First-principles data

BEEF-vdW, on RPBE's structures run on D019 SnFe₃, (0001) surface finished: BEEF-vdW oxygen adsorption energy E_ads = -0.46 eV
BEEF-vdW, on RPBE's structures run on tetragonal Ni₅Mn₂Ge (space group No. 123), (112) surface finished: BEEF-vdW oxygen adsorption energy E_ads = 0.86 eV
BEEF-vdW, on RPBE's structures run on orthorhombic Sn₃RhMn₂ (space group No. 65), (001) surface finished: BEEF-vdW oxygen adsorption energy E_ads = -0.34 eV
BEEF-vdW, on RPBE's structures run on silver subfluoride (Ag2F) (space group P-3m1), (01-11) surface (remark: relaxed again to a volume 11% larger than its try's) finished: BEEF-vdW oxygen adsorption energy E_ads = 2.28 eV, adsorption energy ΔE_ads of OOH calculated with the BEEF-vdW functional = 3.94 eV, BEEF-vdW adsorption energy difference E_ads(O) − E_ads(OOH) = -1.65 eV